DFT results

HSEsol run on SrGeB2Se6 [P1] finished: average volume per atom = 22 Å3/atom
r2SCAN run on Rb6Fe2Ge5As7 [Cm] finished: crystallographic density Dx = 4.53 g/cm3, formation energy with respect to competing phases = 79 meV per atom, cohesive energy = 3.01 eV/atom
r2SCAN run on SrCrMoO7 [Aem2] finished: crystallographic density Dx = 3.41 g/cm3, formation energy with respect to competing phases = 43 meV per atom, cohesive energy = 5.40 eV/atom
r2SCAN run on La3CrN5 [I4/mcm] finished: crystallographic density Dx = 6.74 g/cm3, formation energy with respect to competing phases = -11 meV per atom, cohesive energy = 5.76 eV/atom
r2SCAN+rVV10 run on Rb2SiF6 [Fm-3m] finished: enthalpy of formation = -3.5 eV/atom; vs experimental value: formation enthalpy = -2838 kJ/mol, or -3.268 eV/atom (single crystal, 298 K)
r2SCAN+rVV10 run on Fr5I3BrCl [P4mm] finished: crystallographic density Dx = 5.98 g/cm3, formation energy with respect to competing phases = 14 meV per atom
HSE06+D3 run on ZnAsO2Cl [P2_1] finished: enthalpy of formation = -1.3 eV/atom
r2SCAN+U run on Cs3Tl4Fe2F11 [I4/mmm] finished: crystallographic density Dx = 6.34 g/cm3